Computed values

- MoSTe, 2D form, constrained to the HfSTe lattice: DFT-PBE (remark: doubtful) work function 4.8 eV
- ordered Hf0.5Ti0.5SeTe, 2D form, in-plane ε_xx = ε_yy = +1%: DFT-PBE (remark: doubtful) work function 5.0 eV
- TaSe2, 2D form, +1.5% uniaxial strain along the shortest lattice vector, other dimensions fixed: DFT-PBE work function 5.4 eV
- FeOCl, 2D form: DFT-PBEsol (remark: not the ground state) work function 6.3 eV
- NbS2, 2D form: rSCAN work function 6.3 eV
- TiVSnS6, 2D form: revPBE work function 5.7 eV
- SrHfTe6, 2D form, in-plane ε_xx = ε_yy = +2%: DFT-r2SCAN (remark: doubtful) work function 5.4 eV
- Zr2VWS8, sheet: DFT-PBEsol (remark: not the ground state) work function 5.5 eV
- ordered TiS1.5Se0.5, 2D form: DFT-PBEsol (remark: doubtful) work function 5.6 eV
- TiTe2, 2D form: DFT-r2SCAN work function 5.0 eV
- TiMoTe4, sheet: rev-vdW-DF2 (remark: doubtful) work function 5.0 eV
- TiSSe, 2D form: MS2 (remark: doubtful) work function 5.5 eV